{"compound": "orthorhombic Ag5Pt5Sr2", "space_group": "Pmmm, No. 47", "method": "DFT-r2SCAN", "perceptual lightness L*": 81, "CIELAB a* (+ red, − green)": 1, "color parameter b*": 3, "CIELAB chroma C*": 3}
{"compound": "Ba2AgAu3Bi4", "space_group": "P-4m2", "method": "r²SCAN+rVV10", "perceptual lightness L*": 75, "CIELAB a* (+ red, − green)": 0.00, "color parameter b*": 1, "CIELAB chroma C*": 1}
{"compound": "cubic GaNi10B3", "space_group": "Fm-3m, No. 225", "method": "DFT-r2SCAN", "perceptual lightness L*": 79, "CIELAB a* (+ red, − green)": -1, "color parameter b*": 9, "CIELAB chroma C*": 9}
{"compound": "CaMnB4", "space_group": "Cmmm", "method": "DFT-r2SCAN", "perceptual lightness L*": 76, "CIELAB a* (+ red, − green)": -2, "color parameter b*": 5, "CIELAB chroma C*": 6}
{"compound": "orthorhombic RhPd2Te2", "space_group": "Ibam, No. 72", "method": "DFT-r2SCAN", "perceptual lightness L*": 81, "CIELAB a* (+ red, − green)": -2, "color parameter b*": 5, "CIELAB chroma C*": 5}
{"compound": "tetragonal Ga2CuPt4Fe", "space_group": "P4/mmm, No. 123", "method": "DFT-r2SCAN", "perceptual lightness L*": 78, "CIELAB a* (+ red, − green)": -2, "color parameter b*": 7, "CIELAB chroma C*": 8}
{"compound": "tetragonal Ir2MnCr", "space_group": "P4/mmm, No. 123", "method": "DFT-r2SCAN", "perceptual lightness L*": 83, "CIELAB a* (+ red, − green)": -1, "color parameter b*": -4, "CIELAB chroma C*": 4}
{"compound": "monoclinic Pt2IrLa8C", "space_group": "P2/m, No. 10", "method": "DFT-r2SCAN", "perceptual lightness L*": 75, "CIELAB a* (+ red, − green)": -4, "color parameter b*": 11, "CIELAB chroma C*": 12}